Simulation summary

According to GGA-PBEsol, neutral antisite Pd on the Bi sublattice in Pd<sub>5</sub>BiSe (palladium bismuth selenide) (P4/mmm) (28-atom simulation cell) (remark: doubtful: the average over energy may be far from the value at the Fermi level itself, and can even change the other way) has a density of electronic states g(E) within roughly 0.4 eV on either side of the Fermi level of 0.663 states/eV per atom. At the GGA-PBEsol level, BaMgCu<sub>2</sub>Si<sub>2</sub> (barium magnesium copper silicide) (P-3m1) shows a stiffness matrix element C33 of 120.9 GPa, a stiffness matrix element C44 of 40.70 GPa and a Poisson's ratio from the Hill-averaged bulk and shear moduli of 0.234. At the PET-MAD-S 1.6 (machine-learned potential) level, a Ge dopant on a Pb site in a sheet of PbFAt (1 in every 8 substituted) shows a substitution energy of 1.64 eV. At the OFR2 level, a neutral Pt vacancy in Hf2PtS6 (P-3m1) (36-atom cell, from the pure elements) (remark: doubtful: it includes the strain energy of another functional's geometry) shows an E<sub>form</sub> of 3.94 eV.